DFT results

| formula | case | theory | remark | 0/-1 trap level above the valence band edge of amorphous HfO$_{2}$ [eV] |
|---|---|---|---|---|
| H interstitial near the amorphous HfO$_{2}$/amorphous SiO$_{2}$ interface | depth of 1.8 Å in amorphous HfO$_{2}$ from interface 1, 1 O neighbor(s) in charge state +1, 2 Hf neighbor(s) in charge state -1 | r2SCAN meta-GGA | one site in one model; a metastable level in HSE06; the H stays a proton, with its electrons on the stack's own atoms; not converged with the cell's size; the same calculation in HSE06 missed its lab check | 2.12 |